Simulation summary

Crystal & Symmetry & System & Functional & Result \\
\hline
Sr$_{2}$SbCl & I4$_{1}$/amd, #141 & Mössbauer signal from 121Sb nuclei & r2SCAN+rVV10 & isomeric shift of Sb referred to InSb 1.44 mm/s; signed quadrupole coupling constant (QCC) of Sb 0.97 mm/s; Sb-site V$_{zz}$ -2.21 ×10²¹ V/m²; EFG asymmetry parameter η at the Sb site 0.00 \\
Rb$_{2}$KSbSe$_{4}$ & I$\bar{4}$2m, #121 & Mössbauer signal from 121Sb nuclei & r2SCAN+rVV10 & isomeric shift of Sb referred to InSb 1.64 mm/s; signed quadrupole coupling constant (QCC) of Sb 0.09 mm/s; Sb-site V$_{zz}$ -0.21 ×10²¹ V/m²; EFG asymmetry parameter η at the Sb site 0.00 \\
YIrSbO & P4/nmm, #129 & Mössbauer signal from 121Sb nuclei & r2SCAN & isomeric shift of Sb referred to InSb 1.46 mm/s; signed quadrupole coupling constant (QCC) of Sb 5.07 mm/s; Sb-site V$_{zz}$ -11.6 ×10²¹ V/m²; EFG asymmetry parameter η at the Sb site 0.00 \\
Nb$_{6}$GaSb (niobium gallium antimonide) & Pm$\bar{3}$, #200 & Mössbauer signal from 121Sb nuclei & r2SCAN & isomeric shift of Sb referred to InSb 3.24 mm/s; signed quadrupole coupling constant (QCC) of Sb 0.00 mm/s \\
YSbTe & P4/nmm, #129 & Mössbauer signal from 121Sb nuclei & r2SCAN+rVV10 & isomeric shift of Sb referred to InSb -1.07 mm/s; signed quadrupole coupling constant (QCC) of Sb 18.64 mm/s; Sb-site V$_{zz}$ -42.5 ×10²¹ V/m²; EFG asymmetry parameter η at the Sb site 0.00 \\
CuSb$_{2}$Xe$_{2}$F$_{16}$ & P2$_{1}$/c, #14 & Mössbauer signal from 121Sb nuclei & r2SCAN+rVV10 & isomeric shift of Sb referred to InSb 9.83 mm/s; signed quadrupole coupling constant (QCC) of Sb 2.41 mm/s; Sb-site V$_{zz}$ -5.50 ×10²¹ V/m²; EFG asymmetry parameter η at the Sb site 0.68 \\
SbOF$_{3}$ & P2$_{1}$2$_{1}$2$_{1}$, #19 & Mössbauer signal from 121Sb nuclei & r2SCAN & isomeric shift of Sb referred to InSb 8.87 mm/s; signed quadrupole coupling constant (QCC) of Sb 7.04 mm/s; Sb-site V$_{zz}$ -16.1 ×10²¹ V/m²; EFG asymmetry parameter η at the Sb site 0.39 \\
Ag$_{6}$SbBr$_{12}$ & R$\bar{3}$, #148 & Mössbauer signal from 121Sb nuclei & r2SCAN+rVV10 & isomeric shift of Sb referred to InSb -7.23 mm/s; signed quadrupole coupling constant (QCC) of Sb -0.65 mm/s; Sb-site V$_{zz}$ 1.49 ×10²¹ V/m²; EFG asymmetry parameter η at the Sb site 0.00 \\
LiLaSbH & P4/nmm, #129 & Mössbauer signal from 121Sb nuclei & r2SCAN & isomeric shift of Sb referred to InSb 1.52 mm/s; signed quadrupole coupling constant (QCC) of Sb -2.54 mm/s; Sb-site V$_{zz}$ 5.79 ×10²¹ V/m²; EFG asymmetry parameter η at the Sb site 0.00 \\
La$_{2}$Au$_{4}$Ge$_{3}$Sb & P$\bar{4}$m2, #115 & Mössbauer signal from 121Sb nuclei & r2SCAN & isomeric shift of Sb referred to InSb -1.08 mm/s; signed quadrupole coupling constant (QCC) of Sb 6.18 mm/s; Sb-site V$_{zz}$ -14.1 ×10²¹ V/m²; EFG asymmetry parameter η at the Sb site 0.00 \\
ScSbTe & I4/mmm, #139 & Mössbauer signal from 121Sb nuclei & r2SCAN+rVV10 & isomeric shift of Sb referred to InSb -1.29 mm/s; signed quadrupole coupling constant (QCC) of Sb 14.37 mm/s; Sb-site V$_{zz}$ -32.8 ×10²¹ V/m²; EFG asymmetry parameter η at the Sb site 0.08 \\
BaPdAgSb$_{2}$ (barium palladium silver antimonide) & I$\bar{4}$m2, #119 & Mössbauer signal from 121Sb nuclei & r2SCAN+rVV10 & isomeric shift of Sb referred to InSb 0.46 mm/s; signed quadrupole coupling constant (QCC) of Sb -10.54 mm/s; Sb-site V$_{zz}$ 24.0 ×10²¹ V/m²; EFG asymmetry parameter η at the Sb site 0.02 \\
La$_{6}$BiSb$_{2}$As$_{3}$ & C2/m, #12 & Mössbauer signal from 121Sb nuclei & r2SCAN+rVV10 & isomeric shift of Sb referred to InSb 1.03 mm/s; signed quadrupole coupling constant (QCC) of Sb -0.09 mm/s; Sb-site V$_{zz}$ 0.194 ×10²¹ V/m²; EFG asymmetry parameter η at the Sb site 0.36 \\
Ti$_{8}$Sb (titanium antimonide) & I4/mmm, #139 & Mössbauer signal from 121Sb nuclei & r2SCAN & isomeric shift of Sb referred to InSb 2.44 mm/s; signed quadrupole coupling constant (QCC) of Sb 2.43 mm/s; Sb-site V$_{zz}$ -5.54 ×10²¹ V/m²; EFG asymmetry parameter η at the Sb site 0.00 \\
Sc10Sn3Sb3 & P-62m & 121Sb Mössbauer spectrum & r2SCAN & isomeric shift of Sb referred to InSb 1.62 mm/s; signed quadrupole coupling constant (QCC) of Sb -4.24 mm/s; Sb-site V$_{zz}$ 9.67 ×10²¹ V/m²; EFG asymmetry parameter η at the Sb site 0.20 \\
Sr$_{2}$Pd$_{6}$SiSb & C2/m, #12 & Mössbauer signal from 121Sb nuclei & r2SCAN & isomeric shift of Sb referred to InSb 2.25 mm/s; signed quadrupole coupling constant (QCC) of Sb -4.28 mm/s; Sb-site V$_{zz}$ 9.75 ×10²¹ V/m²; EFG asymmetry parameter η at the Sb site 0.32 \\
ordered KZnSb$_{0.5}$As$_{0.5}$ & P$\bar{6}$m2, #187 & Mössbauer signal from 121Sb nuclei & r2SCAN+rVV10 & isomeric shift of Sb referred to InSb 1.58 mm/s; signed quadrupole coupling constant (QCC) of Sb 1.79 mm/s; Sb-site V$_{zz}$ -4.07 ×10²¹ V/m²; EFG asymmetry parameter η at the Sb site 0.00 \\
Lu6MoSb2 & P-62m & 121Sb Mössbauer spectrum & r2SCAN+rVV10 & isomeric shift of Sb referred to InSb 1.84 mm/s; signed quadrupole coupling constant (QCC) of Sb -0.02 mm/s; Sb-site V$_{zz}$ 0.044 ×10²¹ V/m²; EFG asymmetry parameter η at the Sb site 0.00 \\
Rb$_{3}$GdSb$_{2}$O$_{6}$ & P$\bar{3}$m1, #164 & Mössbauer signal from 121Sb nuclei & r2SCAN & isomeric shift of Sb referred to InSb 0.61 mm/s; signed quadrupole coupling constant (QCC) of Sb 13.29 mm/s; Sb-site V$_{zz}$ -30.3 ×10²¹ V/m²; EFG asymmetry parameter η at the Sb site 0.00 \\
GdPtSb (gadolinium platinum antimonide) & F$\bar{4}$3m, #216 & Mössbauer signal from 121Sb nuclei & r2SCAN & isomeric shift of Sb referred to InSb 1.29 mm/s; signed quadrupole coupling constant (QCC) of Sb 0.00 mm/s \\
SbOF & Pnma, #62 & Mössbauer signal from 121Sb nuclei & r2SCAN+rVV10 & isomeric shift of Sb referred to InSb -6.57 mm/s; signed quadrupole coupling constant (QCC) of Sb 17.41 mm/s; Sb-site V$_{zz}$ -39.7 ×10²¹ V/m²; EFG asymmetry parameter η at the Sb site 0.30 \\
Sr$_{2}$CdBiSb (strontium cadmium bismuth antimonide) & Cmc2$_{1}$, #36 & Mössbauer signal from 121Sb nuclei & r2SCAN+rVV10 & isomeric shift of Sb referred to InSb 1.00 mm/s; signed quadrupole coupling constant (QCC) of Sb -7.35 mm/s; Sb-site V$_{zz}$ 16.8 ×10²¹ V/m²; EFG asymmetry parameter η at the Sb site 0.77 \\
Rb$_{4}$TlSbCl$_{12}$ & P4/mmm, #123 & Mössbauer signal from 121Sb nuclei & r2SCAN+rVV10 & isomeric shift of Sb referred to InSb 4.53 mm/s; signed quadrupole coupling constant (QCC) of Sb 0.39 mm/s; Sb-site V$_{zz}$ -0.89 ×10²¹ V/m²; EFG asymmetry parameter η at the Sb site 0.00 \\
CsRb$_{2}$SbCl$_{6}$ & R3, #146 & Mössbauer signal from 121Sb nuclei & r2SCAN+rVV10 & isomeric shift of Sb referred to InSb -10.45 mm/s; signed quadrupole coupling constant (QCC) of Sb 0.76 mm/s; Sb-site V$_{zz}$ -1.73 ×10²¹ V/m²; EFG asymmetry parameter η at the Sb site 0.00 \\
BaLaPt2Sb2 & P-3m1 & 121Sb Mössbauer spectrum & r2SCAN+rVV10 & isomeric shift of Sb referred to InSb 1.75 mm/s; signed quadrupole coupling constant (QCC) of Sb 8.25 mm/s; Sb-site V$_{zz}$ -18.8 ×10²¹ V/m²; EFG asymmetry parameter η at the Sb site 0.00 \\
Hf6NiSb2 & P-62m & 121Sb Mössbauer spectrum & r2SCAN & isomeric shift of Sb referred to InSb 2.38 mm/s; signed quadrupole coupling constant (QCC) of Sb 0.53 mm/s; Sb-site V$_{zz}$ -1.20 ×10²¹ V/m²; EFG asymmetry parameter η at the Sb site 0.00 \\
TlSbP$_{2}$S$_{6}$ & P2$_{1}$, #4 & Mössbauer signal from 121Sb nuclei & r2SCAN+rVV10 & isomeric shift of Sb referred to InSb -6.72 mm/s; signed quadrupole coupling constant (QCC) of Sb 6.25 mm/s; Sb-site V$_{zz}$ -14.3 ×10²¹ V/m²; EFG asymmetry parameter η at the Sb site 0.16 \\
Ca$_{5}$SbP$_{2}$ & I4/mcm, #140 & Mössbauer signal from 121Sb nuclei & r2SCAN+rVV10 & isomeric shift of Sb referred to InSb 1.57 mm/s; signed quadrupole coupling constant (QCC) of Sb 1.64 mm/s; Sb-site V$_{zz}$ -3.74 ×10²¹ V/m²; EFG asymmetry parameter η at the Sb site 0.00 \\
Zr$_{2}$Ni$_{9}$Sb (zirconium nickel antimonide) & P4/mmm, #123 & Mössbauer signal from 121Sb nuclei & r2SCAN & isomeric shift of Sb referred to InSb 3.14 mm/s; signed quadrupole coupling constant (QCC) of Sb -1.59 mm/s; Sb-site V$_{zz}$ 3.62 ×10²¹ V/m²; EFG asymmetry parameter η at the Sb site 0.00 \\
Sc$_{4}$AlC$_{2}$Sb & P$\bar{6}$m2, #187 & Mössbauer signal from 121Sb nuclei & r2SCAN & isomeric shift of Sb referred to InSb -0.83 mm/s; signed quadrupole coupling constant (QCC) of Sb 15.70 mm/s; Sb-site V$_{zz}$ -35.8 ×10²¹ V/m²; EFG asymmetry parameter η at the Sb site 0.00 \\
Ti4C2SbAs & P-6m2 & 121Sb Mössbauer spectrum & r2SCAN & isomeric shift of Sb referred to InSb -0.15 mm/s; signed quadrupole coupling constant (QCC) of Sb 12.30 mm/s; Sb-site V$_{zz}$ -28.1 ×10²¹ V/m²; EFG asymmetry parameter η at the Sb site 0.00 \\
Zr$_{2}$Ni$_{4}$AlSb (zirconium nickel aluminum antimonide) & P$\bar{3}$m1, #164 & Mössbauer signal from 121Sb nuclei & r2SCAN & isomeric shift of Sb referred to InSb 3.19 mm/s; signed quadrupole coupling constant (QCC) of Sb -3.66 mm/s; Sb-site V$_{zz}$ 8.34 ×10²¹ V/m²; EFG asymmetry parameter η at the Sb site 0.00 \\